Calculated properties

According to TASK, an O vacancy with 2 of its neighboring O swapped for 2 N, near the a-Al2O3/a-In3GaZn2O8 interface (0.4 angstroms inside the In3GaZn2O8 (amorphous) from interface 1) (remark: one site in one model; the glass itself may hold the carrier; includes a wider rearrangement of the stack; an unsure charge correction; the same calculation in HSE06 missed its lab check) has a transition level above valence band of amorphous In3GaZn2O8 (+4/+1) of 0.61 eV. At the PBE0-D3(BJ)//ωB97X-D3(BJ) level, the reaction Sn(SH)3(g) + e⁻ → Sn(SH)2⁺(g) + SH(g) + 2e⁻ (remark: not checked against measurements) shows a thermochemical threshold energy at 0 K of 10.06 eV. According to r2SCAN+rVV10, La-substituted wurtzite AlN (8.33% cation-site substitution) ((0001) growth plane, +2% biaxial strain, one quasi-random Al44La4N48 simulation cell, free of domain walls) has a clamped-ion piezoelectric constant e33 of -0.43 C/m², an internal-strain part of the piezoelectric constant e33 of 2.35 C/m² and a clamped-ion elastic constant C33 of 400 GPa. According to r2SCAN meta-GGA, a Ga atom (bonded to 4 O; 3.02 Å from the defect) at interstitial H (charge +1; as a hydroxyl; nearest metals Zn at 2.5 Å, In at 2.8 Å, In at 2.8 Å, Ga at 3.0 Å and In at 3.1 Å) in amorphous InGaZnO4 (cooled at 270 K/ps) (remark: such values missed their lab check; a learned potential made the glass) has a quadrupole coupling C_Q of ⁷¹Ga of -14.1 MHz and a field-gradient asymmetry η of 0.56. According to HISS, a C dangling bond (backed by three Si, a C adatom on the hollow site) near the interface of SiO2 on the polar faces of 4H-SiC (model 4) (0.5 Å into the amorphous SiO2 from interface 1, the Si face, (0001), of 4H-SiC against SiO2, total charge 0, reaction: C• + H2 → C-H + H) (remark: one path at one site in one model; the released atom ends up bonded, not free; the same calculation in HSE06 missed its lab check) has an energy of the initial state relative to the neutral dangling bond alone and H2 in the gas of 0.08 eV, an energy of the transition state relative to the neutral dangling bond alone and H2 in the gas of 0.59 eV, an energy of the final state relative to the neutral dangling bond alone and H2 in the gas of -2.46 eV and a reaction energy from separated reactants to separated products of -0.16 eV. According to r2SCAN+rVV10, benzene adsorbed on hydroxylated anatase TiO2(001), with 4.7 terminal OH per nm² (coverage 0.78 per nm², intact) (remark: the real surface's reconstruction is left out) has a net Bader charge on the adsorbate of 0.05 e and a vacuum level shift on adsorption of -0.19 eV. At the r2SCAN on r2SCAN+rVV10 geometries level, an F atom (in F2Si; bonded to Si; one of 2 alike) of reacted SiF2 (inserted into a surface Ge-Si bond) on (100)-oriented Si0.5Ge0.5 in the 2×1 dimer reconstruction with one chemisorbed H at every dimer atom (0.82 nm⁻² coverage) (remark: one random arrangement of the alloy; other products may be lower) shows a Bader charge of F (ground state) of -0.85 e, a Bader charge of F (with the core hole, counting its charge) of -0.04 e and an adsorbate's gain of Bader electrons with the core hole (which overstates the charge transfer) of 0.79. At the r2SCAN meta-GGA level, t-phase ZrO2 (P42/nmc) with 18.8% Er (cation-site basis) and 4.69% compensating O vacancies (O-site basis) (zero pressure, one Zr26Er6O61 SQS) (remark: the same calculation in r2SCAN+rVV10 missed its lab check; the tetragonal cell is distorted, and is tetragonal only on average; nearer to cubic than to tetragonal) shows a mean static permittivity (at fixed strain) of 32.1, a lowest principal static permittivity (at fixed strain) of 29.2, a middle principal static permittivity (at fixed strain) of 31.3 and a highest principal static permittivity (at fixed strain) of 35.7.